DFT results

| crystal | symmetry | system | functional | surface formation energy [J m-2] |
|---|---|---|---|---|
| (100) NbBe surface | Pm-3m | - | r2SCAN+rVV10 | 2.55 |
| (110) Yb3AlO surface | Pm-3m | - | r²SCAN | 1.03 |
| (010) Pb5Bi4 surface | C2/m | - | r2SCAN+rVV10 | 0.44 |
| (001) trivanadium pentoxide surface | P2/c | - | r2SCAN+U | 1.19 |
| InAlN2 | Pna21 | (100) surface | r2SCAN+rVV10 | 2.05 |
| (10-13) LaNi4B surface | P6/mmm | spin-paired calculation | r2SCAN+rVV10 | 2.12 |
| La32N31Se | Pm-3m | (210) surface | r²SCAN | 0.80 |
| α-MoSi2 | I4/mmm | (001) surface | r2SCAN+rVV10 | 2.74 |
| BiSbTeSe2 | R3m | (11-20) surface | r2SCAN+rVV10 | 0.52 |
| CuHf15O32 | P1 | (01-2) surface | r²SCAN | 1.21 |
| Mg2NbN3 | C2/c | (10-1) surface | r²SCAN | 1.08 |
| (111) ordered In1.5Al0.5O3 surface | Ia-3 | - | r²SCAN | 1.00 |